Ti$_{4}$TaN$_{4}$ [I4/m] by r²SCAN+DMFT at 600 K with no U on the anions => ∫σ$_{DMFT}$(ω)dω/∫σ$_{band}$(ω)dω for ħω below 0.5 eV 98 %, visible light transmittance of a 10 nm metal film (DMFT) 24 %, flat-surface solar absorptivity calculated by DMFT 37.6 %, DMFT-calculated linear absorption coefficient for 5000 nm light 32.7 per μm, DMFT-calculated reflectivity R at λ = 5000 nm 88 %, band gap in the paramagnetic state (DMFT optics) 0.0 eV
BiScO$_{4}$ [P2/c], (11-1) surface plane by r2SCAN => surface formation energy 1.18 J/m2
La$_{4}$Ge$_{3}$ [I-43d] by HSE06 with spin-orbit coupling => HSE06+SOC band gap 0.00 eV, signed inversion gap at the HSE06 level (positive if normal, negative if inverted) 0.19 eV
Nb$_{5}$Bi [Cmmm] by r2SCAN => calculated VBM–CBM gap 0.00 eV
A15 trimolybdenum silicide by anisotropic Eliashberg theory in r²SCAN => anisotropic Eliashberg Tc with the r2SCAN functional (incl. SOC correction, if any) 0.8 K
TiO(SO4) [C2/c] by r2SCAN => shear modulus 48 GPa, Young's modulus 117 GPa
LN-type zinc metastannate by r²SCAN with independent particles and HSE06's gap => Abbe number 29.2, difference in optical absorption threshold between polarizations 0.10 eV, electronic contribution to the relative permittivity at the independent-particle level 3.90, photovoltaic efficiency limit for an absorber thickness of 500 nm 0.8 %, absorption coefficient at 589 nm 0.00 per μm
Na$_{3}$LaO$_{3}$ [P-31m] by HSE06 => net magnetization 0.00 μB/atom